Calculated properties

crystal, symmetry, theory, density of states within about 0.4 eV of the Fermi level [states/eV per atom]
triclinic WVSi4, "P-1, #2", r2SCAN, 0.301